Simulation summary

Calculations on WCrN2 (Pmm2) with r2SCAN meta-GGA yield an average volume per atom of 9.2 A^3/atom.
With r²SCAN+SOC, we obtain for Heusler AlRu2Ti an average volume per atom of 13.9 A^3/atom.
Calculations on PdCa2H4 (I4/mmm) with WC yield an average volume per atom of 12.0 A^3/atom.
Calculations on WMo2S4Te2 (Cm) (+1% uniaxial strain along [010]) with r²SCAN+D3(BJ) yield an average volume per atom of 20.6 A^3/atom.